AlN(10-10), with one F on each top Al and one H on each top N, after adsorbing 6.5 HF per nm² (0.93 nm² cell) was studied in r2SCAN+rVV10 (remark: a rebuilt layer, which a real surface needn't reach; from a provisional projection), where its mean ICOHP of the intact back bonds to N before the modification (lifted surface Al bonded to 1 F of the added atoms) equals -5.49 eV and its mean ICOHP of the intact back bonds to N after the modification (lifted surface Al bonded to 1 F of the added atoms) equals -4.03 eV.

a rearranged form of amorphous Si3N4 with NH2 and NH, after adsorbing 5.2 HF per nm² (1.16 nm² cell) was studied in r2SCAN+rVV10 (remark: a rebuilt layer, which a real surface needn't reach; from a provisional projection; one patch of a glass that a learned potential made), where its mean ICOHP of the intact back bonds to N before the modification (surface Si bonded to 1 F of the added atoms) equals -8.15 eV and its mean ICOHP of the intact back bonds to N after the modification (surface Si bonded to 1 F of the added atoms) equals -8.43 eV.